[PET-MAD-S 1.6 (machine-learned potential)] Li2MgZrSe2S2 (space group P2/m): transverse speed of sound in a polycrystal = 2.961 km/s, elastic Debye temperature = 363.9 K
[DFT-PBEsol] Zn₃Au₃Ca(0001) (space group P6₃/m), film thickness 8.4 Å: surface energy = 0.97 J/m2
[DFT-HSE06] FeLa₃C₃(001) (space group Cmcm), film thickness 8.2 Å: net moment = 0.27 μB/atom
[PET-OMAD-S (machine-learned potential)] Sn6Se4S (space group C2): energy of formation = -0.33 eV/atom
[DFT-HSE06] VHf₄N₄(100) (space group I4/m), film thickness 10.3 Å: calculated band gap = 0.00 eV
[rVV10] ordered HfS₁.₂₅Se₀.₇₅ (space group P3m1), Sc substitutional on Hf (Sc_{Hf}) (site 2 of 4), sublattice concentration 1/12: substitution energy = 0.17 eV
[DFT-HSE06] ZnCuLaMg (space group F4̄3m), Ag substitutional on Mg (Ag_{Mg}), sublattice concentration 1/8: density of states within about 0.4 eV of the Fermi level = 0.468 states/eV per atom
[DFT-HSE06] CuIr₂La₂(100) (space group Immm), film thickness 4.3 Å (remark: doubtful): density of states within about 0.2 eV of the Fermi level = 0.519 states/eV per atom
[optB86b-vdW] Rh₃BaGe₂ (space group P6/mmm), Y substitutional on Ba (Y_{Ba}), sublattice concentration 1/6 (remark: doubtful: it includes the strain energy of another functional's geometry): substitution energy = -0.43 eV
[DFT-r2SCAN] PtFe₅(112̄0) (space group R3̄m), film thickness 3.9 Å (remark: not the ground state): net moment = 2.66 μB/atom
[DFT-r2SCAN] ordered Ga₀.₇₅Al₀.₂₅P₀.₈₇₅Sb₀.₁₂₅ (space group P1), neutral P-site vacancy (V_{P}) (site 5 of 7), supercell size: 32 atoms: mean outward shift of the defect site's first shell of neighbours = -0.097 Å, largest shift of a host atom = 0.521 Å
[DFT-PBEsol] Hf2NbGa (space group P4/mmm): energy of formation = -0.27 eV/atom
[DFT (LDA)] TiPt7 (space group I4/mmm): density of states within about 0.2 eV of the Fermi level = 0.898 states/eV per atom
[DFT (LDA)] Nb₂PdSe₆ (space group C2/m): density of states within about 0.4 eV of the Fermi level = 0.250 states/eV per atom
[rVV10] PtTe (space group R3̄m), Al substitutional on Pt (Al_{Pt}), sublattice concentration 1/14: substitution energy = 0.27 eV
[DFT-PBEsol] Al₃Pt₂, thin film exposing the (112̄0) face, ≈8 Å thick, Al → Ge substitution at the outermost Al sites: mean distance to the nearest neighbour = 2.510 Å, height between the outermost atoms = 6.677 Å, distance from a replaced site to the nearest atom of the rest of the film = 2.499 Å